Simulation summary

Calculations on NiSiP₂ (P4̄m2) with DFT (PBEsol) yield an elastic constant C13 of 105.5 GPa, an elastic constant C33 of 199.4 GPa, an elastic constant C44 of 53.65 GPa, a Poisson's ratio (Hill average) of 0.336, a longitudinal speed of sound in a polycrystal of 6.856 km/s and a transverse speed of sound in a polycrystal of 3.411 km/s.
Calculations on BaSrSbCl (R3m) with DFT (r2SCAN) yield an elastic constant C13 of 16.25 GPa, an elastic constant C33 of 24.53 GPa, an elastic constant C44 of 13.27 GPa, a Poisson's ratio (Hill average) of 0.300, a longitudinal speed of sound in a polycrystal of 2.976 km/s and a transverse speed of sound in a polycrystal of 1.592 km/s.